According to r2SCAN, Sc3CuSi2 (space group Pnma, #62) has a net spin moment of 0.00 μB/atom.